DFT results

Crystal  Space group  Case  Theory  Remark  Result
CH3C(C)CH3* → CH3C(C)CH2* + H* on Rh(111)  -  -  harmonic transition-state theory on optB88-vdW//rev-vdW-DF2  the same calculation in rev-vdW-DF2 missed its lab check on barriers  log10 of the forward rate coefficient in s⁻¹ at 200 °C 5.5; log10 of the forward rate coefficient in s⁻¹ at 300 °C 6.8; log10 of the forward rate coefficient in s⁻¹ at 400 °C 7.7; log10 of the reverse rate constant in s⁻¹ at 300 °C, per site at unit coverages 7.1
polar orthorhombic (Pca21) HfO2 with B on 6.25% of the cation sites and compensating vacancies on 1.56% of the O sites  -  stress-free, one quasi-random Hf30B2O63 cell, single domain, axis 1 the long one and 3 along the polarization as counted from fluorite  GGA-PBEsol  not checked against measurements  d33 -1.7 pm/V; d31 -2.8 pm/V; d32 -1.9 pm/V; d15 -1.7 pm/V; d24 6.5 pm/V; thin-film piezoelectric coefficient d33,f along c, substrate-clamped -3.22 pm/V
amorphous Al2O3 surface bearing 7.2 OH groups per nm²  -  reaction [C2H2N3]* + Mo(CO)6 → [C2H2N3]Mo(CO)5* + CO at a full inhibitor layer of 1,2,4-triazole (bound by triazole + OH* → C2H2N3* + H2O; 2.7 per nm²), surface cell area 1.11 nm²  HSE06-D3(BJ)//r2SCAN+rVV10  not checked against measurements; one patch of a glass that a learned potential made; the slab has a lower form  energy change of reaction from isolated reactants to adsorbed products 0.16 eV; overall reaction energy, separated reactants to separated products 0.38 eV
tetragonal intermetallic Pd2Be  #139  monocrystalline with (100) top facet, current flow along [010], zero surface specularity  r2SCAN + a Boltzmann size-effect model  not checked against measurements; its bulk resistivity comes from a calculation that missed its lab check  resistivity of a 5 nm wide square wire at 295 K 15.0 μΩ cm; resistivity of a 10 nm wide square wire at 295 K 9.12 μΩ cm; resistivity of a 20 nm wide square wire at 295 K 6.03 μΩ cm
fourth transition state in the aqueous cleavage of the Si-O bond of SiF3-OSiH3 (a cluster model of SiO2) by water (helped by H2PO4⁻)  -  3 further explicit waters, etchant at 1 mol/L, associative path; at this point: Si-O breaks  ωB97M-V/SMD//B3LYP-D4  -  Wiberg bond index (WBI) for the Si-O bond to the departing group 0.14; IAO net charge q(Si) of the central atom 2.08 e; charge of the departing O atom in the intrinsic atomic orbital basis -0.90 e
θ-CuAl2  -  In atom occupying a Cu lattice site  GGA-PBEsol  not checked against measurements  P_min, lowest principal value of the elastic dipole tensor P_ij (P > 0 for expansion) 10.6 eV; P_2, elastic dipole tensor eigenvalue with P_1 ≤ P_2 ≤ P_3 (positive for expansion) 10.6 eV; P_1 (elastic dipole principal values ordered P_1 ≥ P_2 ≥ P_3, positive for dilatation of the crystal) 14.1 eV
low-density a-InGaZnO4 (ρ = 5.24 g/cm³)  -  Ga atom (neighbours O at 1.88, 1.89, 1.90 and 2.04 Å; nearest metal Zn at 3.01 Å; 1.94 Å from the defect) at an O vacancy (charge +1; the missing O was bonded to 1 In, 2 Ga and 1 Zn; nearest metals Ga at 1.8 Å, Ga at 1.9 Å, In at 2.7 Å, Zn at 2.9 Å and Zn at 3.7 Å)  LAK on r2SCAN geometries  not checked against measurements; a learned potential made the glass; the isotropic part lacks core polarization; this form is never the stable one in HSE06  ⁶⁹Ga isotropic hyperfine coupling constant 172 MHz; ⁶⁹Ga principal hyperfine coupling (smallest in magnitude) 151 MHz; ⁶⁹Ga hyperfine principal value (intermediate in magnitude) 154 MHz; largest-magnitude principal value of the ⁶⁹Ga hyperfine tensor 211 MHz
the gas-phase reaction RhCp(CO)(NCMe) → RhCp(CO) + MeCN  -  NCMe: acetonitrile  ωB97M(2)//PBE0-D3(BJ)  not checked against measurements; a ground state's spin is unsure  reaction enthalpy for bond cleavage at 298 K 143.1 kJ/mol
interstitial oxygen in amorphous indium gallium oxide (In:Ga = 2:1)  -  at a site where it rests at charge 0 as a peroxide ion, with O bonded to Ga at 1.98 Å, In at 2.30 Å, In at 2.32 Å, and O bonded to Ga at 2.13 Å, In at 2.13 Å  DD-PBE0  a learned potential made the glass; not checked against measurements, and a related check on crystals missed; one site in one model  (0/2−) CTL below the CBM 1.23 eV; (0/2−) CTL above the VBM 1.92 eV
cubic BAs  -  vacancy–H defect pair (v_B–H_i), lowest-energy configuration for each charge state  HSE  not checked against measurements  (0/-1) charge transition level above the VBM at -1.5% hydrostatic volume change 0.625 eV; (0/-1) charge transition level above the VBM at +1.5% hydrostatic volume change 0.674 eV; (0/-1) transition level above the valence band maximum under -2% biaxial (001) in-plane strain, for the lowest-energy orientation 0.388 eV; ε(0/-1) − E_VBM for the lowest-energy orientation under [110] uniaxial stress at -1% strain 0.532 eV; ε(0/-1) − E_VBM for the lowest-energy orientation under [110] uniaxial stress at +1% strain 0.622 eV
5-layer stack of MoS2 in AbA BcB CbC BcB CaC stacking  -  stacking written from the bottom layer up, anion sites capitalized  optB86b-vdW  not checked against measurements  VB edge position relative to E_vac on the upper side -5.574 eV; vacuum-aligned CBM (top-side vacuum reference) -4.599 eV
neon–arsenic neutral-atom pair in isolation  -  lowest state identified, atoms colliding head-on, vs. initial relative kinetic energy  scalar-relativistic CCSD(T)  not checked against measurements  distance of closest approach r_0 at E = 1000 eV 0.4351 Å; distance of closest approach r_0 at E = 3000 eV 0.2854 Å
gas-phase reaction SiH3(SMe) → SiH2 + MeSH  -  -  transition-state theory on CCSD(T)//PBE0-D3(BJ)  not checked against measurements; the saddle lies below the separated products  log10[k∞(200 °C)/s⁻¹] -14.5; log10[k∞(300 °C)/s⁻¹] -9.6; log10[k∞(400 °C)/s⁻¹] -6.1
pristine Ru(0001)  -  reaction Ru(C6H6)(chd) → Ru(chd)* + C6H6* (Ru(C6H6)(chd) = (benzene)(1,3-cyclohexadiene)ruthenium), surface cell area 1.01 nm², p = 10 Pa  transition-state theory on optB88-vdW//r2SCAN+rVV10  r2SCAN+rVV10 missed its lab check on sticking probabilities; a higher saddle may lie on the way; crowded by its periodic images; the adsorbed molecule has a nearly broken bond; the saddle covers only part of the step; with estimated vibrations  log10 of the rate constant from the adsorbed state in s⁻¹ at 250 °C 5.5
bare TiN(100)  -  reaction [CH3S]* + Ru(tmm)(CO)3 → [CH3S]Ru(tmm)(CO)2* + CO (Ru(tmm)(CO)3 = tricarbonyl(trimethylenemethane)ruthenium) at a full inhibitor layer of methanethiol (bound by MeSH → CH3S* + ½ H2; 6.2 per nm²), less one molecule per cell,, 1.78 nm² cell  r2SCAN+rVV10  not checked against measurements  energy change of reaction from isolated reactants to adsorbed products 1.33 eV; overall reaction energy, separated reactants to separated products 1.24 eV
amorphous In-Ga oxide (In:Ga = 3:1)  -  In atom (bonded to 6 O; 3.76 Å from the defect) at an O vacancy (charge 0; the missing O was bonded to 3 In; nearest metals In at 1.7 Å, In at 2.0 Å, In at 2.1 Å, In at 3.7 Å and In at 3.7 Å)  r²SCAN  not checked against measurements; a learned potential made the glass; the structure isn't a minimum in HSE06; it may ionize in a larger cell; with the core hole its sign may differ  In 1s binding energy shift in the initial-state approximation, relative to the In mean in the pristine film 0.08 eV; initial-state indium 1s core-electron binding energy minus that of the same atom without the defect 0.07 eV
N on O's site in amorphous In-Ga-Zn oxide (In:Ga:Zn = 2:1:1)  -  at an O site originally bonded to Zn at 1.92 Å, Zn at 2.02 Å, In at 2.09 Å, In at 2.15 Å  HISS  a learned potential made the glass; not checked against measurements, and a related check on crystals missed; one site in one model  (+/−) CTL below the CBM 1.31 eV; (+/−) CTL above the VBM 1.84 eV
isolated slab with 8 metal-atom layers built from bulk ferroelectric Pca21 ZrO2 in the (101) orientation  -  bulk P along [001], 3 surface oxygen per face per 37 Å² cell replaced, each by 2 fluorine atoms  r2SCAN+rVV10  not checked against measurements; it may have no barrier to the lower form; only metastable  ratio of mid-film to bulk polar displacement along the bulk polar direction 54 %; magnitude of the in-plane cation–anion polar displacement at the film center 0.146 Å; mid-slab polar offset of cations from anions in the direction of the positive surface 0.074 Å
CH3 + O → CH2 + OH reaction with all species adsorbed on Mo(111)  -  -  optB88-vdW//rev-vdW-DF2  not checked against measurements  energy of reaction with all species adsorbed separately 0.54 eV
tetragonal calcium nickel arsenide (CaNi2As2)  #139  at the r2SCAN equilibrium geometry  LAK + Boltzmann transport with a constant relaxation time  the same calculation in r2SCAN missed its lab check on Hall coefficients for a constant mean free path  ordinary Hall effect (OHE) coefficient in a weak a-axis magnetic field at 295 K (negative for electrons) 1.12 ×10⁻¹⁰ m³/C; initial slope dρ_H/dB of the ordinary Hall resistivity at 295 K for B ∥ c (negative if electron-like) -0.471 ×10⁻¹⁰ m³/C; direction-averaged ordinary low-field Hall coefficient R_H at 295 K (negative for electrons) 0.592 ×10⁻¹⁰ m³/C
gas-phase silylation reaction TaI5 + SiH2Cl2 → Ta(SiHCl2)I4 + HI  -  -  ωB97X-D3(BJ)  -  S(products) − S(reactants) at 298 K and 1 bar -12.9 J/(mol K); zero-point vibrational energy contribution to the heat of reaction -6.7 kJ/mol
gaseous MoSCl  -  name: chlorosulfidomolybdenum  ωB97M-V//ωB97X-D3(BJ)  -  ΔE_relax (cation, neutral geometry → cation geometry) -0.32 eV; change in anion energy upon geometry optimization from the neutral structure -0.24 eV
gas-phase reaction InH2(hmds) → InH2 + hmds  -  hmds: bis(trimethylsilyl)amido  ωB97M(2)//PBE0-D3(BJ)  not checked against measurements  reaction enthalpy for bond cleavage at 298 K 354.1 kJ/mol
[In(CH3N5)(OH)(H2O)4]²⁺(aq)  -  octahedral, singlet, ligand bound by 1 ring N, protonated at ring N; ligand, in any protonation state: 5-aminotetrazolate  ωB97M-V/SMD//B3LYP-D4 with no outer waters  -  In–N(ring) Wiberg bond index 0.38; In–OH Wiberg bond index 0.56; WBI_min(In–OH2) 0.28; maximum indium–water bond order (Wiberg) 0.29
gas-phase dissociative electron attachment e⁻ + SeMe(NCO) → Se(NCO)⁻ + CH3  -  -  CCSD(T)//ωB97X-D3(BJ)  not checked against measurements  thermochemical onset at 0 K -0.03 eV
AlCl3 on AlN(0001) where there are three F to every four outermost Al atoms  -  undissociated, 1.00 molecules/nm²  RPBE-D3//r2SCAN+rVV10  not checked against measurements; partly dissociated, with a bond stretched by over 18%; the slab has an unscreened polarization field; counts from the monomer, though the vapour can be largely dimers; at best metastable, as a reacted form is lower in r2SCAN+rVV10; a bond of the surface opens  E_ad (negative values indicate attraction to the surface) -3.12 eV
In-Ga-Zn oxide (amorphous, 1:1:4 metal atomic ratio)  -  In atom (neighbours O at 2.05, 2.10, 2.15, 2.18 and 2.26 Å; nearest metal Zn at 3.06 Å; 5.45 Å from the defect) at an O vacancy (charge +1; the missing O was bonded to 3 Zn; nearest metals Zn at 1.9 Å, Zn at 1.9 Å, Zn at 2.5 Å, Zn at 3.0 Å and Zn at 3.0 Å)  HSE06 on r2SCAN geometries  a learned potential made the glass; it may ionize in a larger cell; this form is never the stable one in HSE06  s-like net spin within the atom's PAW radius 0.005 electrons; l = 1 projected spin population in the atom's PAW augmentation sphere 0.002 electrons; d spin density integrated over the atom's PAW sphere 0.000 electrons
neutral complex [NiF2(H2O)4] in water  -  octahedral, S = 1  ωB97M-V/SMD//B3LYP-D4 with no outer waters  -  WBI(Ni–F) 0.21; Wiberg bond index (WBI) of the Ni–water bond 0.14
Ti substituting for Hf near the a-HfO2/a-SiO2 interface  -  0.4 Å deep in the a-HfO2 layer measured from interface 2, bonded to 7 O  TASK  one site in one model; not converged with the cell's size; the same calculation in HSE06 missed its lab check  U_eff (q = -1) 1.13 eV
SiO2  P3121  α-quartz structure, in shear on (10-11) along [-12-10], other stresses relaxed  r²SCAN  the indices depend on the axes' setting, which may be turned 180° about c from the usual one  ΔV/V_0 at shear strain γ = 36.4% -9.4 %; ΔV/V_0 at shear strain γ = 38.5% -10.0 %; ΔV/V_0 at shear strain γ = 42% -13.3 %
NH3 adsorbed on Ni/Si-terminated NiSi(111)  -  supercell area of 1.16 nm²  rev-vdW-DF2  at best metastable in rev-vdW-DF2  electron work function at a surface coverage of 3.5 nm⁻² 2.31 eV; Δq_Bader per adsorbate (mean, negative for electron gain) at 3.5 nm⁻² -0.05 e; electron work function at a surface coverage of 4.3 nm⁻² 2.20 eV; Δq_Bader per adsorbate (mean, negative for electron gain) at 4.3 nm⁻² -0.07 e; electron work function at a surface coverage of 5.2 nm⁻² 2.32 eV; Δq_Bader per adsorbate (mean, negative for electron gain) at 5.2 nm⁻² -0.09 e
atomic F adlayer on Pt(111)  -  supercell area of 1.29 nm²  RPBE//rev-vdW-DF2  -  ΔE_f per adsorbate at 14.8 nm^-2 vs. F2(g), mean -1.37 eV; ΔE_f per adsorbate at 17.1 nm^-2 vs. F2(g), mean -1.03 eV; ΔE_f per adsorbate at 17.9 nm^-2 vs. F2(g), mean -0.92 eV